Calculated properties

Within Meep, on r2SCAN, MoV$_{7}$ (R$\bar{3}$m) is found to have a contrast of the mask's dense lines of 92.0 % and a mask's difference in best focus between two pitches of 16.2 nm.